Calculated properties

monoclinic CsLiPbSe2 (space group No. 12), (110) slab, 8.6 Å film / r2SCAN meta-GGA / EA 1.65 eV
orthorhombic InAl2As3 (space group No. 36), (110) slab, 12.3 Å film / DFT (PBEsol) / EA 3.91 eV